Calculated properties

[r²SCAN] La4SnSbTe2 [P2/m]: bulk modulus B0 = 53 GPa
[PET-OMat-S (machine-learned potential)] Ti2Co2Pd2GaAl [P-4m2]: bulk modulus B0 = 150 GPa
[rev-vdW-DF2] GeTeS4 [P2/m], keeping the SnTeS4 lattice: bulk modulus B0 = 22 GPa
[PBEsol] MgZrIrAl [F-43m]: bulk modulus B0 = 151 GPa
[MACE-MPA-0 (machine-learned potential)] Sr2PtGe [R3m]: bulk modulus B0 = 27 GPa
[EAM (force field)] Fe3Ni [Cmmm] (remark: doubtful: it relaxed to a cell whose proportions differ from the given one's by over 8%): bulk modulus B0 = 157 GPa
[PET-OMat-S (machine-learned potential)] Mg2BeCd2HgSe6 [Pm]: bulk modulus B0 = 47 GPa
[PET-MAD-S 1.6 (machine-learned potential)] ordered InAs0.2Sb0.8 [R3m]: bulk modulus B0 = 46 GPa
[r²SCAN] MgCd3Zn2Se6 [P3m1]: bulk modulus B0 = 55 GPa
[PET-OMat-S (machine-learned potential)] Ca3HgO [Pm-3m], keeping the Ca3ZnO lattice: bulk modulus B0 = 53 GPa
[SevenNet-l3i5 (machine-learned potential)] Zr3HfAl2C2 [P-3m1]: bulk modulus B0 = 124 GPa
[PET-OMAD-S (machine-learned potential)] Ag3In4 [R-3m]: bulk modulus B0 = 61 GPa
[PET-OMat-S (machine-learned potential)] Ag5Ga3 [C2/m]: bulk modulus B0 = 71 GPa
[HSE06] Nb2CuAl3 [R-3m]: bulk modulus B0 = 161 GPa
[PBEsol] ScAuCd [P4/mmm]: bulk modulus B0 = 102 GPa
[PET-OMat-S (machine-learned potential)] Co6Pd5Ni [Immm] (remark: doubtful: it relaxed to a cell whose proportions differ from the given one's by over 8%): bulk modulus B0 = 158 GPa
[PET-OMat-S (machine-learned potential)] VHg5Ag2 [I4/mmm]: bulk modulus B0 = 57 GPa
[r²SCAN] Cd2Mg4S3Se3 [P3m1]: bulk modulus B0 = 55 GPa
[MEAM (force field)] Fe5Co2Ni [P4/mmm]: bulk modulus B0 = 198 GPa
[rVV10] ordered Hf0.5Ti0.5Te2 [P-1]: bulk modulus B0 = 31 GPa
[MACE-MPA-0 (machine-learned potential)] WOs2Ni [P4/mmm], keeping the WFe2Ni lattice: bulk modulus B0 = 756 GPa
[PET-MAD-S 1.6 (machine-learned potential)] Hf3VC3N [R3m]: bulk modulus B0 = 229 GPa
[r²SCAN] spinel Ni3Se4: bulk modulus B0 = 105 GPa
[PET-MAD-S 1.6 (machine-learned potential)] Ag7Al [P-1]: bulk modulus B0 = 84 GPa